DFT results

## MgHfO3 (space group R3c)
HLE16 results
mean electronic dielectric constant ε∞: 3.754
directionally averaged long-wavelength refractive index: 1.938
Δn (ne − no): -0.020

## Sc2In2AlN5 (space group R3m), under an applied pressure of 2 GPa
r2SCAN+D3(BJ)-ATM results
mean electronic dielectric constant ε∞: 7.591
directionally averaged long-wavelength refractive index: 2.755
Δn (ne − no): -0.029